Computed values

Q: What does r2SCAN meta-GGA give for Si2O3F2 (No. 122)?
A: The total magnetic moment per atom is 0.00 μB per atom.